compound & symmetry & system & theory & γ_surf [J/m2] \\
\hline
Cs3Te2Se2 & P-1 & (110) surface, 4.4 Å film & DFT-PBEsol & 0.16 \\